With PBEsol, we obtain for Co2CaAsP in No. 107 a net moment of 0.22 μB/atom.
With PBEsol+SOC, we obtain for Pt6NiFe in No. 139 a net moment of 0.67 μB/atom.